1. Ti2CuGa5 (P4/mmm): r²SCAN bulk modulus B 122 GPa
2. hexagonal antiperovskite Ba3SbN: r²SCAN bulk modulus B 29 GPa
3. HgIn2Se3S (R-3m): r²SCAN+rVV10 bulk modulus B 65 GPa
4. ZnMoO4 (Cmcm): r²SCAN bulk modulus B 69 GPa
5. ordered Mg0.5Zn0.5As2 (P222_1): r²SCAN bulk modulus B 48 GPa
6. MgRhIr2O8 (Immm): r²SCAN bulk modulus B 220 GPa
7. KZr3O2N2 (P6_3mc): PBEsol bulk modulus B 165 GPa
8. La6AgSb5 (I4/mmm): r²SCAN bulk modulus B 56 GPa